Calculated properties

| compound | functional | least direct gap within one spin by G0W0 from r2SCAN [eV] | splitting of the conduction edge between the spins by G0W0 from r2SCAN [eV] | band gap by G0W0 from r2SCAN [eV] | splitting of the valence edge between the spins by G0W0 from r2SCAN [eV] |
|---|---|---|---|---|---|
| tavorite lithium iron phosphate hydroxide | G₀W₀@r²SCAN | 4.16 | 0.00 | 4.13 | 0.00 |